Computed values

| Compound | Space group | Theory | Mass density [g/cc] | Decomposition energy ΔEd (compound minus competing phases) [meV atom⁻¹] | Crystal binding energy relative to isolated atoms [eV atom⁻¹] | DOS at the Fermi level [per eV per atom] |
|---|---|---|---|---|---|---|
| MgScHf2N4 | Pmma | DFT (r2SCAN) | 8.89 | 2 | 6.60 | 0.14 |